With r2SCAN-D4//ωB97X-D3(BJ), we obtain for the gas-phase dissociative electron attachment e⁻ + Ir(acac)(C4H6) → Ir(C4H6) + acac⁻ (acac: acetylacetonato, ligand: butadiene) (remark: not checked against measurements) a thermochemical threshold energy at 0 K of 2.45 eV.
With r²SCAN, we obtain for wurtzite GaN with Mg on 16.7% of the cation sites and Si on 16.7% of the cation sites (stress-free, one quasi-random Ga32Mg8Si8N48 cell) (remark: not checked against measurements) a longitudinal sound speed along c at open circuit of 8.41 km/s.
Calculations on an ordered monolayer of the phosphonic acid C8H19O3P (R-PO(OH)2 → RPO3* + H2, R = octyl) on bare Co(0001) (3.81 molecules per nm², 1 per cell) with r2SCAN+rVV10 on rev-vdW-DF2 geometries (remark: not checked against measurements) yield a reaction energy per molecule (from the uncoated surface and the gas, negative if favourable) of -1.60 eV and a work function of the uncoated surface of 5.11 eV.
With optB88-vdW//rev-vdW-DF2, we obtain for an adlayer of TiCp on N/Ti-terminated TiN(100) (periodic surface cell of 1.34 square nanometres) (remark: not checked against measurements; lies above a mixture of thinner and denser layers in rev-vdW-DF2) a mean formation energy per adsorbate (1.5 per nm², against Ti(s), CH4(g) and H2(g)) of 4.43 eV.
Calculations on V_O in a-In-Ga-Zn-O (In:Ga:Zn = 2:1:1) (simulation cell of 171 atoms, sample ID 2, Fermi level at the conduction band bottom, energies vs. ½O2) with DD-PBE0 (remark: a learned potential made the glass; not checked against measurements; corrected for the glass's own relaxation) yield a lowest formation energy plus long-range migration barrier (charge +2) of 3.70 eV.
With RPBE ΔSCF on r2SCAN+rVV10 geometries, we obtain for a surface Ru atom (bonded to 9 Ru, and to O of the adsorbate; level with the adsorbate-free surface's top heavy atom) beside reacted AlMe2(OiPr) (split into C4H10AlO (on Ru) and CH3 (on Ru)) on uncovered (0001) face of ruthenium (0.99 nm⁻² coverage) (remark: its lab check passed, but had no case like this; other products may be lower) a core-level Ru 3d5/2 binding energy (from the Fermi level, calibrated to one measured line) of 279.93 eV and a core-level Ru 3d5/2 binding-energy shift (relative to the substrate's own line) of -0.07 eV.
With LAK on r2SCAN geometries, we obtain for a metal with a share of the trapped electrons at an O vacancy (charge 0) in amorphous multicomponent oxide with In, Ga and Zn cations in a mole ratio of 5:1:3 (remark: such values missed their lab check; a learned potential made the glass; some sites may ionize in a larger cell) a size of the quadrupole coupling C_Q of ⁶⁷Zn (mean over 5 sites where that is Zn) of 24.2 MHz, a size of the quadrupole coupling C_Q of ⁶⁷Zn (lowest of 5 sites where that is Zn) of 10.4 MHz, a size of the quadrupole coupling C_Q of ⁶⁷Zn (highest of 5 sites where that is Zn) of 31.4 MHz and a scatter (1σ) of the size of the quadrupole coupling C_Q of ⁶⁷Zn (over 5 sites where that is Zn) of 8.8 MHz.
With HSE06 on r2SCAN+rVV10 geometries, we obtain for GaN, layered hexagonal, buckling suppressed by constraint, Sc dopant on 8.33% of cation sites (epitaxially strained to the (0001) plane of the wurtzite phase at +1% biaxial strain, single Ga44Sc4N48 SQS) (remark: not checked against measurements) an energy relative to the wurtzite film of 466.8 meV per formula unit.
With r2SCAN + T-matrix and Boltzmann transport, we obtain for the point defect Sb_Ga in zinc-blende GaP (BTE-RTA, T = 300 K, q = +2, n_def = 1e20 cm⁻³, carrier-phonon scattering not included) (remark: this method missed its lab check on dopants that give free carriers; the defect's scattering is probably a little low) a phonon frequency (below which 50% of the heat is carried) of 1.7 THz and a phonon mean free path (below which 50% of the heat is carried) of 590 nm.
With PBE0-D3(BJ)//ωB97X-D3(BJ), we obtain for the gas-phase dissociative ionization e⁻ + Me2NNH2 → (CH3)2NNH⁺ + H + 2 e⁻ (parent molecule: 1,1-dimethylhydrazine) a thermochemical threshold energy at 0 K of 9.83 eV.
With DD-PBE0 on HSE06 geometries, we obtain for the point defect Li_Zn in InGaZnO4 (P2/m, no. 10) (Ga and Zn ordered in rows, charge +1, spin 1, about C1 symmetry, nucleus: Zn with 4 O at 1.94 to 1.98 Å, 2.54 Å from the atom with the most spin) (remark: the isotropic part lacks core polarization) an isotropic ⁶⁷Zn hyperfine coupling a of -8.85 MHz and an axial ⁶⁷Zn hyperfine coupling b (A∥ = a + 2b) of 0.94 MHz.
Calculations on the gas-phase reaction e + InHF2 → InF2 + H⁺ + 2e with ωB97M-V//ωB97X-D3(BJ) (remark: not checked against measurements) yield a thermochemical threshold energy at 0 K of 16.39 eV.
Calculations on atomic O adsorbed on Co/Si-terminated CoSi(100) precovered with 13.7 Si per nm² (1.17 nm² cell) with rev-vdW-DF2 yield a net Bader charge on the adsorbate of -1.63 e, a work function change on adsorption of 0.09 eV and a highest harmonic wavenumber of the adsorbate of 669 cm-1.
Calculations on W-substituted SnO2 (P42/mnm, Sn-site dopant fraction x = 6.25%, N_W = 1.7×10²¹ cm⁻³) (neutral dopants in a periodic supercell, undoped r2SCAN lattice parameters, without SOC) with HSE06 on r2SCAN geometries (remark: not checked against measurements; dopant states pin the Fermi level, so the carrier count is an estimate) yield a calculated mean energy of the majority-spin impurity band in the gap (above the valence band edge) of 2.59 eV, a calculated bottom of the majority-spin impurity band in the gap (above the valence band edge) of 2.46 eV, a calculated top of the majority-spin impurity band in the gap (above the valence band edge) of 2.66 eV, a filling of the majority-spin impurity band in the gap of 100 %, a share on W of the majority-spin impurity band in the gap of 73 % and a share on W's neighbors of the majority-spin impurity band in the gap of 7 %.
With ωB97M-V//ωB97X-D3(BJ), we obtain for gaseous Co(PF3)3 (name: tris(trifluorophosphine)cobalt) (remark: not checked against measurements; the double hybrid and the other functionals disagree) a vertical electron affinity of 1.36 eV, an adiabatic electron affinity of 2.17 eV and an anion vertical detachment energy of 3.26 eV.
Calculations on Si-substituted Pca2₁ HfO2, 6.25% of cation sites ((111) film, +1% biaxial strain, one Hf30Si2O64 SQS) with LDA (remark: not checked against measurements) yield a lattice constant a of 5.239 Å, a lattice constant b of 4.956 Å and a lattice constant c of 4.974 Å.
With ωB97M-V//ωB97X-D3(BJ), we obtain for the reaction TaO(OH)2(g) + e⁻ → Ta(OH)2⁺(g) + O⁻(g) + e⁻ (remark: not checked against measurements; a ground state's spin is unsure) a thermochemical threshold energy at 0 K of 13.26 eV.
With r2SCAN on r2SCAN+rVV10 geometries, we obtain for the reaction Si-C + HF → Si-F + H-C of one molecule with one Si-C bond in hydrogenated amorphous silicon carbonitride (SiCN:H) with 21% H (modelled as Si46N32C26H28) (at one 2.03 Å bond picked for a low transition state, with the attacked Si bonded to 2 N and 2 C, and the leaving C to 4 Si at angles of 112°, 121° and 131° to the bond) (remark: the same calculation in r2SCAN+rVV10 missed its lab check on reaction energies; the glass is a bond-switching model; this glass's gap and easiest reactions may be those of defects) a reaction energy (from the free gas and the empty glass, negative if favourable) of -1.58 eV.
Calculations on a vacancy of Zr in monoclinic ZrO2 (P21/c) (net spin 0 μB at charge -2 and 1 μB at charge -3, in a metastable form at charge -3) with DD-r2SCAN (remark: one charge is never the lowest (negative U); one vibration describes it poorly; from an extrapolated curve; such barriers missed their lab check, and real ones can be far lower) yield a classical capture barrier from the configuration-coordinate curves (electron capture at charge -2) of 0.11 eV and a Marcus capture barrier (electron capture at charge -2) of 0.01 eV.
Calculations on an O atom (bonded to 3 In at 2.11 to 2.15 Å) in amorphous In-Ga-Zn oxide (In:Ga:Zn = 3:1:2) (defect-free, quenched sample 5) with r²SCAN (remark: such values missed their lab check; a learned potential made the glass) yield a quadrupole coupling C_Q of ¹⁷O of 4.76 MHz and a field-gradient asymmetry η of 0.20.
With rev-vdW-DF2//r2SCAN+rVV10, we obtain for the reaction MoCl5 → MoCl4* + Cl* at a full inhibitor layer of acetylacetone (enol) (bound by Hacac + OH* → C5H7O2* + H2O; 3.1 per nm²) on amorphous Ta2O5 with 4.7 OH per nm² (1.27 nm² cell) (remark: not checked against measurements; a product has no bond to the surface, and might desorb; a surface atom is drawn up, over an unknown barrier; one patch of a glass that a learned potential made; other bonds change too; the slab has a lower form) a reaction energy (from the separated reactants to the adsorbed products) of -2.23 eV.
With rev-vdW-DF2//r2SCAN+rVV10, we obtain for the reaction O-H* + Hf(NEtMe)4 → O-Hf(NEtMe)3* + HNEtMe (Hf(NEtMe)4 = tetrakis(ethylmethylamido)hafnium) at a full inhibitor layer of acetic acid (bound by AcOH + OH* → C2H3O2* + H2O; 6.7 per nm²), less one molecule per cell, on amorphous HfO2 with 6.7×10¹⁴ OH/cm² (1.19 nm² periodic slab model) (remark: not checked against measurements; a surface atom is drawn up, over an unknown barrier; crowded by its periodic images; from a constrained structure, not a true saddle; one patch of a glass that a learned potential made; the true top may be higher) an activation barrier (from the adsorbed state) of 0.93 eV.
With PBE0-D3(BJ), we obtain for gaseous BMe3(NHMe2) a dipole moment of 4.55 D, a HOMO energy of -7.29 eV, a calculated HOMO-LUMO gap of 6.83 eV, a zero-point energy of 556.7 kJ/mol, a standard entropy at 298 K of 398 J/(mol K) and a harmonic wavenumber of the strongest infrared band of 3063 cm-1.
With r2SCAN with HSE06 band edges, we obtain for the point defect As_P in zinc-blende BP an only stable charge of 0.00 e.